Computed values

rev-vdW-DF2 predicts that orthorhombic Mo₃WS₈ (space group Imm2) has a volume of 18 A^3/atom.
LDA predicts that tetragonal Pb₂SSe (space group P4mm) has a volume of 26 A^3/atom.
PET-OMAD-S (machine-learned potential) predicts that trigonal AuCuSn₂ (space group P3̄m1) (-3.6% axial strain in the [0001] direction) has an E(ε) − E(0) of 10.13 meV per atom and a longitudinal stress in uniaxial tension (+) or compression (−) of -4.881 GPa.
PBE gives Fe2PtPd (space group P4/mmm) (spins alternating (100) planes) a mean density of states in a window of roughly ±0.4 eV centred on EF of 1.422 states/eV per atom and a maximum local spin moment of 2.760 μB.
PBEsol predicts that orthorhombic GaAl₂AsSb₂ (space group Imm2) (under 6 GPa) has a lowest Γ-point phonon frequency excluding acoustic modes (imaginary reported as negative) of 47.01 cm-1.
HSE06@PBE predicts that ferroelectric LiTaO3 (space group R3c) (+2.4% biaxial strain in the (11-20) plane) has a computed smallest valence-to-conduction band gap at the same k-point of 5.553 eV. Measurements on unstrained LiTaO3 (R3c) find a smallest direct gap of 4.9 eV (298 K).
PET-OMat-S (machine-learned potential) predicts that rhombohedral Ca₂BVO₆ (space group R3) has an elastic stiffness coefficient c11 of 135.2 GPa, an elastic stiffness coefficient c12 of 99.91 GPa, an elastic stiffness coefficient c13 of 28.25 GPa, an elastic stiffness coefficient c33 of 150.0 GPa and an elastic stiffness coefficient c44 of -11.15 GPa.
PBEsol predicts that tetragonal Zn₂SSe (space group P4̄m2) (-0.5% axial strain in the [100] direction) has a computed band gap of 1.5 eV.
PBEsol predicts that HfZrC2O8 (space group I-4m2) (at 3 GPa) has a relative change in volume ΔV/V0 of -1.324 %.
LDA gives beta-trigermanium tetranitride a ΔE (vs. I4̄3d phase) of -39.79 meV per atom.
PBEsol predicts that monoclinic WMoGeSi₃ (space group Pm) (+2% (001) biaxial strain, out-of-plane dimension fixed) has a mean density of states in a window of roughly ±0.4 eV centred on EF of 0.158 states/eV per atom, an E(ε) − E(0) of 16.72 meV per atom and an avg. in-plane stress (+ = tension) of 9.484 GPa.
PET-MAD-S 1.6 (machine-learned potential) predicts that Li2BaSrBr6 (space group P4/mmm) has an elastic stiffness coefficient c44 of 18.41 GPa.